DFT results

BN, sheet, -1.2% uniaxial strain along a shortest lattice vector by DFT-PBE (remark: without LO-TO splitting) => highest-frequency Γ mode without LO–TO splitting 1379 1/cm
ordered W0.25Mo0.75S2 [Imm2], -1% uniaxial strain parallel to [001] by rev-vdW-DF2 => elastic strain energy 1.272 meV/atom, applied uniaxial stress (σ > 0 for tension) -2.169 GPa
SnSe (tin selenide) [Cmcm], uniaxial ε_[100] = -1.5%, ε_⊥ = 0 by rVV10 (remark: doubtful: the k-points may have missed a band edge, or a crossing of bands) => m_h* (harmonic average over directions) 0.129 m₀; vs experimental value: unstrained SnSe (orthorhombic, distorted NaCl, Pnma): hole mass = 0.15 m_e
anatase hafnium oxide by DFT-PBEsol => lowest Γ-point phonon frequency excluding acoustic modes (imaginary reported as negative) 117.5 1/cm